Calculated properties

1. Si(100)-(2×1), with one Cl on each dimer atom, etch step (*Ge)(*Si)(*SiCl)SiCl → the surface without it + SiCl2(g) (SiCl2 leaving, with its neighbour's Cl; Ge in place of one of the site's Si neighbours), 1.18 nm² cell: RPBE//r2SCAN+rVV10 (remark: r2SCAN+rVV10 missed its lab check on barriers; for the first to leave a perfect terrace) activation energy 4.19 eV, reverse reaction barrier with the products still adsorbed -0.01 eV, effective activation energy Ea,eff (largest uphill climb from any state to a later one, desorption included) 4.21 eV
2. non-crystalline HfO2 with 6.7 surface OH groups per square nanometer, reaction O-H* + HfCp(NMe2)3 → O-Hf(C5H5)(NMe2)2* + HNMe2 (HfCp(NMe2)3 = (cyclopentadienyl)tris(dimethylamido)hafnium), slab cell with a surface area of 1.19 nm²: HSE06-D3(BJ)//r2SCAN+rVV10 (remark: r2SCAN+rVV10 missed its lab check on barriers; a lower path may exist; includes a rearrangement of the surface; one patch of a glass that a learned potential made) ΔE‡ (from the adsorbed state) 0.04 eV
3. amorphous-phase Sc2O3, reaction Sc-O + H2O → Sc-OH + H-O of one molecule with one Sc-O bond, for one 2.31 Å bond chosen as representative, with 7 O around the Sc under attack and 4 Sc around the leaving O, at 90°, 100° and 132° to the bond: r2SCAN+rVV10 (remark: barely checked against measurements; a learned potential made the glass; other bonds change too; probably about 0.2 eV too low, to judge by coupled cluster on molecules; the search is unsure in glasses with a metal; includes the molecule's move from another atom, where it may react more easily; a higher saddle may lie on the way) reaction barrier measured from the molecule's most stable state beside the bond 0.82 eV
4. biaxially strained (−1.5%) clean Si(001)-(2×1), reaction S (adatom) + Si (top layer) → S (top layer) + Si (adatom) (an adatom's exchange into the top layer), lateral cell area of 2.29 nm²: RPBE//r2SCAN+rVV10 (remark: not checked against measurements; a bare dimer is flat rather than buckled in some state) activation energy 1.48 eV, activation energy of the reverse reaction 0.71 eV, overall reaction barrier, maximum energy rise from any state to a subsequent state 1.71 eV
5. amorphous-phase Al2O3, reaction Al-O + H2 → Al-H + H-O of one molecule with one Al-O bond, bond with the minimum transition-state energy among those sampled: rev-vdW-DF2 on r2SCAN+rVV10 geometries (remark: barely checked against measurements; a learned potential made the glass; probably about 0.2 eV too low, to judge by coupled cluster on molecules; the search is unsure in glasses with a metal) reaction barrier measured from the molecule's most stable state beside the bond 0.28 eV
6. non-crystalline SiO2 with 4.1 surface OH per nm², reaction O-H* + (O)2AlEt* → (O)3Al* + C2H6 (later ligand exchange; following O-H* + AlEt3 → O-AlEt2* + C2H6 and then O-H* + O-AlEt2* → (O)2AlEt* + C2H6; the grafted Al is bonded to two O of the surface), lateral cell area of 1.45 nm²: ωB97M-V//r2SCAN+rVV10 with a CCSD(T) cluster correction (remark: r2SCAN+rVV10 missed its lab check on barriers; may be largely strain; one patch of a glass that a learned potential made) activation energy 1.60 eV
7. H-terminated Si0.5Ge0.5(001)-(2×1) at the in-plane lattice parameter of Si (−2.0% strain), reaction BH3(g) + H* → BH2* + H2(g) (exchange with a surface group; the two bonds swap partners) at a surface Si atom, lateral cell area of 2.36 nm²: HSE06-D3(BJ)//r2SCAN+rVV10 (remark: not checked against measurements; one random arrangement of the alloy; other bonds change too) activation energy from an intermediate 0.75 eV, transition state energy with respect to the isolated reactants -0.14 eV, reverse activation barrier measured from the adsorbed final state 0.06 eV, maximum uphill energy along the full pathway through desorption, from any state to any later one 0.78 eV
8. β-Si3N4(0001) bearing 6.0 NH2 groups and 6.0 NH groups per nm², reaction N-AlMe(OiPr)* + NH3 → N-Al(NH2)(OiPr)* + CH4 (co-reactant's ligand exchange; following N-H* + AlMe2(OiPr) → N-AlMe(OiPr)* + CH4; the grafted Al is bonded to one N and two NH2 of the surface), lateral cell area of 1.50 nm²: RPBE//r2SCAN+rVV10 (remark: r2SCAN+rVV10 missed its lab check on barriers; a lower path may exist) transition-state energy relative to the adsorbed state 0.82 eV, transition state energy with respect to the isolated reactants 0.76 eV, Eb,rev from an intermediate state 1.69 eV, maximum uphill energy along the full pathway through desorption, from any state to any later one 1.22 eV
9. non-crystalline TiO2 with 4.1 surface OH groups per square nanometer, reaction O-H* + HfCp(OMe)3 → O-Hf(C5H5)(OMe)2* + MeOH (HfCp(OMe)3 = (cyclopentadienyl)trimethoxohafnium), slab cell with a surface area of 1.46 nm²: ωB97M-V//r2SCAN+rVV10 (remark: r2SCAN+rVV10 missed its lab check on barriers; one patch of a glass that a learned potential made) ΔE‡ (from the adsorbed state) 0.45 eV, TS energy relative to separated reactants -1.95 eV
10. bare platinum(111), reaction Hf(OtBu)4 → Hf(OtBu)3* + OtBu* (Hf(OtBu)4 = tetrakis(tert-butoxo)hafnium), slab cell with a surface area of 1.67 nm²: RPBE//r2SCAN+rVV10 (remark: r2SCAN+rVV10 missed its lab check on barriers; its electronic state is in doubt; the saddle may be that of another motion) ΔE‡ (from the adsorbed state) 0.54 eV, TS energy relative to separated reactants 2.78 eV
11. bare molybdenum(110), reaction Mo(PhEt)2 → C16H19Mo* + H* (by C-H scission; Mo(PhEt)2 = bis(ethylbenzene)molybdenum) at a full inhibitor layer of pyridine (bound by pyridine → C5H4N* + ½ H2; 4.6 per nm²), less one molecule per cell,, slab cell with a surface area of 1.54 nm²: optB88-vdW//r2SCAN+rVV10 (remark: not checked against measurements; a spectator ligand has slipped on or left its metal) ΔE‡ (from the adsorbed state) 1.79 eV
12. a-Si2N2O with NH2, OH and NH surface densities of 1.7, 3.4 and 3.4 nm⁻², reaction N-H* + SiH3Me → N-SiH2Me* + H2 (SiH3Me = methylsilane), slab cell with a surface area of 1.18 nm²: rev-vdW-DF2//r2SCAN+rVV10 (remark: r2SCAN+rVV10 missed its lab check on barriers; its edge-sharing tetrahedra may be unusually reactive; one patch of a glass that a learned potential made; the slab has a lower form) ΔE‡ (from the adsorbed state) 1.45 eV, TS energy relative to separated reactants 1.10 eV
13. non-crystalline InGaZnO4 with 6.9 surface OH per nm², reaction O-H* + O-Ti(OiPr)3* → (O)2Ti(OiPr)2* + iPrOH (later ligand exchange; following O-H* + Ti(OiPr)4 → O-Ti(OiPr)3* + iPrOH; the grafted Ti is bonded to one O and one OH of the surface), lateral cell area of 1.16 nm²: HSE06-D3(BJ)//r2SCAN+rVV10 (remark: r2SCAN+rVV10 missed its lab check on barriers; a higher saddle may lie on the way; one patch of a glass that a learned potential made) activation energy 0.64 eV, reverse activation barrier measured from the adsorbed final state 0.61 eV, maximum uphill energy along the full pathway through desorption, from any state to any later one 0.90 eV
14. clean (100) surface of TiN, reaction Hf(NMe2)4 → C8H23HfN4* + H* (by C-H scission, on the surface's metal atoms; Hf(NMe2)4 = tetrakis(dimethylamido)hafnium) at a full inhibitor layer of butanethiol (bound by BuSH → C4H9S* + ½ H2; 5.6 per nm²), slab cell with a surface area of 1.78 nm²: r2SCAN+rVV10 (remark: not checked against measurements; from a constrained structure, not a true saddle; its electronic state is in doubt; the inhibitors move aside, over an unknown barrier; the reference layer relaxed to a lower form) ΔE‡ (from the adsorbed state) 5.52 eV
15. clean (110) surface of InP, reaction SiMe3(NMe2) → SiMe3* + NMe2* (dissociative adsorption), lateral cell area of 1.47 nm²: HSE06-D3(BJ)//r2SCAN+rVV10 (remark: r2SCAN+rVV10 missed its lab check on barriers) transition-state energy relative to the adsorbed state 1.37 eV, transition state energy with respect to the isolated reactants 0.10 eV, activation energy of the reverse reaction 0.94 eV, overall reaction barrier, maximum energy rise from any state to a subsequent state 1.37 eV
16. amorphous SiOCN containing 11 atomic percent hydrogen (modeled as Si40O40N18C10H14), reaction Si-C + H2 → Si-H + H-C of one molecule with one Si-C bond, bond with the minimum transition-state energy among those sampled: rev-vdW-DF2 on r2SCAN+rVV10 geometries (remark: barely checked against measurements; the glass is a bond-switching model; probably about 0.2 eV too low, to judge by coupled cluster on molecules) reaction barrier measured from the molecule's most stable state beside the bond 1.95 eV
17. carbon-bridged OSG (SiCOH) with bridging CH2:O = 1:3 (model Si32C16O48H32), reaction Si-C + NH3 → Si-NH2 + H-C of one molecule with one Si-C bond, bond with the minimum transition-state energy among those sampled: r2SCAN on r2SCAN+rVV10 geometries (remark: barely checked against measurements; the glass is a bond-switching model; probably about 0.2 eV too low, to judge by coupled cluster on molecules) reaction barrier measured from the molecule's most stable state beside the bond 0.75 eV
18. H-covered Ge(110), reaction H* + H* → H2(g) (recombinative desorption) at two bonded surface atoms (Ge-H and Sn-H), 1.36 nm² cell: HSE06-D3(BJ)//r2SCAN+rVV10 with a CCSD(T) cluster correction (remark: r2SCAN+rVV10 missed its lab check on barriers; a higher saddle may lie on the way; the surface rearranged as it relaxed) activation energy 2.13 eV, reverse activation barrier measured from the adsorbed final state 1.18 eV
19. otherwise H-covered 4H-SiC(0001) with bilayer steps, reaction SiH3* → SiH2* + H* (decomposition of an adsorbed fragment; the group's H moves to a surface C atom that is two bonds from its site) at two neighbouring atoms of a step's edge (C-SiH3 and bare C), 2.62 nm² cell: HSE06-D3(BJ)//r2SCAN+rVV10 (remark: r2SCAN+rVV10 missed its lab check on barriers) activation energy 0.66 eV, activation energy of the reverse reaction 1.47 eV
20. AlN(0001), with NH2 on three in four of the top Al atoms and NH3 on the rest, reaction N-H* + HfCp2Cl2 → N-Hf(C5H5)Cl2* + CpH (with that N pulled off the surface, so that the unit has no bond to the surface; HfCp2Cl2 = dichlorobis(cyclopentadienyl)hafnium), 1.00 nm² cell: ωB97M-V//r2SCAN+rVV10 (remark: r2SCAN+rVV10 missed its lab check on barriers; a higher saddle may lie on the way; a lower path may exist; the polar slab has an unscreened field) ΔE‡ (from the adsorbed state) 3.28 eV, TS energy relative to separated reactants 2.40 eV
21. bare copper(111), reaction C11H19O2* + H2 → Hthd + H* at a full inhibitor layer of 2,2,6,6-tetramethyl-3,5-heptanedione (enol) (bound by Hthd → C11H19O2* + ½ H2; 1.3 per nm²), slab cell with a surface area of 1.48 nm²: r2SCAN+rVV10 (remark: this method missed its lab check on layers' densities and losses) ΔE‡ (from the adsorbed state) 0.45 eV, TS energy relative to separated reactants 0.43 eV, reaction energy with the products still adsorbed, referenced to the separated reactants -0.60 eV, reaction energy from the separated reactants to the separated products 0.49 eV, energy cost of desorbing the volatile by-product 1.09 eV
22. biaxially strained (−1.5%) clean Ge(001)-(2×1), reaction Ge2H6(g) → GeH3* + GeH3* (dissociative adsorption; the two halves go to facing atoms of two dimer rows) at whichever two nearby dimer atoms give the lowest path (bare Ge and bare Ge), lateral cell area of 2.48 nm²: rev-vdW-DF2//r2SCAN+rVV10 (remark: r2SCAN+rVV10 missed its lab check on barriers; a lower path may exist) transition-state energy relative to the adsorbed state 0.61 eV, transition state energy with respect to the isolated reactants 0.13 eV, activation energy of the reverse reaction 1.33 eV, overall reaction barrier, maximum energy rise from any state to a subsequent state 0.61 eV